Computed values

gas-phase dissociation Al(acac)2 → Al(acac) + acac, acac: acetylacetonato
functional: B2GP-PLYP-D3(BJ)//ωB97X-D3(BJ)
remark: not checked against measurements
bond dissociation energy D_0: 4.80 eV

the gas-phase dissociation IrF2Cl2 → IrF2Cl + Cl
functional: r²SCAN-D4//ωB97X-D3(BJ)
remark: not checked against measurements
bond dissociation energy D_0: 3.03 eV

the gas-phase dissociation MgCl(OH) → Mg(OH) + Cl
functional: r²SCAN-D4//ωB97X-D3(BJ)
remark: not checked against measurements
bond dissociation energy D_0: 4.73 eV

reaction WS₃(g) → WS₂(g) + S(g)
functional: B2GP-PLYP-D3(BJ)//ωB97X-D3(BJ)
remark: not checked against measurements; a ground state's spin is unsure
bond dissociation energy D_0: 5.15 eV